Calculated properties

| crystal | case | functional | remark | d_min(N–H) [angstrom] | longest N–H bond [angstrom] | N-Si bond distance [angstrom] | d(N–Hf_ads) [angstrom] | H···N distance as donor D in D–H···N [angstrom] |
|---|---|---|---|---|---|---|---|---|
| (0001) surface of β-Si3N4 with NH2 and NH coverages of 6.0 and 6.0 nm⁻² | surface N atom (bonded to 2 H and Si, and to Hf of the adsorbate; donating an H bond to N; 0.1 Å above the adsorbate-free surface's top heavy atom; one of 2 alike) beside the adsorbed product of the step N-HfCl(NH2)2* + NH3 → N-Hf(NH2)3* + HCl (earlier: HfCl4 binds at N-H and loses Cl as HCl, then NH3 replaces the grafted group's Cl with NH2, releasing HCl (twice)), surface coverage 0.67 nm⁻² | r²SCAN+rVV10 | the product may have lower forms | 1.01 | 1.02 | 1.76 | 2.41 | 2.07 |